Computed values

## CdKI3 (Pm-3m, cubic), at 8 GPa
r2SCAN meta-GGA results
volume: 33.9 Å³/atom

## Zr3Te2S (R32, rhombohedral), +1.6% biaxial strain in the (0001) plane
DFT-LDA results
remark: without LO-TO splitting
top optical phonon: 258 cm-1

## C5Si3 (P3m1, trigonal), at 2 GPa
DFT (PBE) results
density of states within about 0.2 eV of the Fermi level: 0.182 states/eV per atom

## Fe3MgSe4 (P-4m2, tetragonal), no spin
rev-vdW-DF2 results
lattice constant a: 3.768 Å
lattice constant c: 10.91 Å
density: 5.445 g/cm³
mean distance to the nearest neighbour: 2.386 Å

## TiSi2O6 (C222), on the lattice of HfSi2O6
DFT (PBE) results
computed smallest direct gap: 3.605 eV

## AlBNAs (R3m), -1.5% biaxial strain in the (0001) plane
DFT (PBE) results
computed smallest direct gap: 0.683 eV

## VNb2TaO10 (Pm, monoclinic), -0.75% uniaxial strain along [100]
r2SCAN+D3(BJ) results
remark: doubtful
mean electron mass: 1.51 m_e

## SnWCoBaO6 (F-43m, cubic)
DFT (PBEsol) results
net moment: 0.30 μB/atom

## L12-ordered AgCu3, +1% biaxial strain in the (001) plane
DFT (PBEsol) results
density of states within about 0.2 eV of the Fermi level: 0.277 states/eV per atom
energy relative to the unstrained cell: 1.054 meV/atom
mean in-plane stress, positive in tension: 1.242 GPa

## Al2SiO5 (Pnnm, orthorhombic), -0.75% biaxial strain in the (001) plane
DFT (PBE) results
mean electron mass: 0.44 m_e

## TiHgNSb (P3m1, trigonal)
SevenNet-0 (machine-learned potential) results
volume: 23.2 Å³/atom

## NaAg3I4 (P-43m), +1.5% biaxial strain in the (001) plane, other dimensions held
DFT (PBEsol) results
mean distance to the nearest neighbour: 2.862 Å
shortest distance from Na to its first shell of neighbours: 3.055 Å
longest distance from Na to its first shell of neighbours: 3.055 Å

## NbCu3Se2S2 (Cmm2, orthorhombic), +1% biaxial strain in the (001) plane, other dimensions held
MACE-MPA-0 (machine-learned potential) results
energy relative to the unstrained cell: 1.327 meV/atom
mean in-plane stress, positive in tension: 0.924 GPa

## SrHF (F-43m, cubic), +0.75% biaxial strain in the (001) plane
DFT (PBEsol) results
energy relative to the unstrained cell: 0.420 meV/atom
mean in-plane stress, positive in tension: 0.795 GPa

## Ta2WMoS8 (Cm)
rev-vdW-DF2 results
density of states within about 0.4 eV of the Fermi level: 0.394 states/eV per atom

## FeBaCO2 (P4/mmm, tetragonal)
SevenNet-0 (machine-learned potential) results
remark: without LO-TO splitting
top optical phonon: 744 cm-1

## ZnLiSb (P4/nmm, tetragonal), +1.5% biaxial strain in the (100) plane, other dimensions held
r2SCAN meta-GGA results
remark: doubtful
density of states within about 0.2 eV of the Fermi level: 0.047 states/eV per atom

## TiSeTe (P-6m2, hexagonal), +3% biaxial strain in the (0001) plane
rev-vdW-DF2 results
density of states within about 0.2 eV of the Fermi level: 0.607 states/eV per atom
energy relative to the unstrained cell: 12.53 meV/atom
mean in-plane stress, positive in tension: 2.800 GPa

## ordered LiTa0.5Nb0.5O3 (R-3, rhombohedral)
HSEsol results
computed smallest direct gap: 4.309 eV

## sulvanite-type NbCu3S4 (P-43m, cubic)
DFT (PBE) results
Poisson's ratio (Hill average): 0.237
longitudinal speed of sound in a polycrystal: 4.229 km/s
transverse speed of sound in a polycrystal: 2.483 km/s
elastic Debye temperature: 295.2 K

## NbHf2N3 (Cmcm, orthorhombic)
DFT (PBEsol) results
energy of formation: -1.73 eV/atom

## ordered Mg0.5Hg0.5S0.75Se0.25 (P3m1, trigonal)
DFT (PBE) results
energy of formation: -0.82 eV/atom

## HfS2 (Pa-3)
GW (G0W0 from PBE) results
computed smallest direct gap: 1.337 eV

## C5Si7 (Cm, monoclinic)
PET-MAD-S 1.6 (machine-learned potential) results
energy of formation: 0.32 eV/atom